Computed values

We ran PBEsol + Landauer transport on the W-decorated (101̄3)[12̄10] symmetric tilt grain boundary in hcp Ru (substitutional at Ru site, 4.5 solute atoms/nm²) (remark: the same calculation in r2SCAN missed its lab check on pure metals' clean boundaries; may not be converged) and found that its added area-specific resistance vs. the undoped boundary is 0.090 fΩ m², its specific resistance (resistance × area) is 0.410 fΩ m², its average probability of electron reflection is 41.7 % and its Landauer conductance divided by cross-sectional area is 1.018 ×10¹⁵ S/m².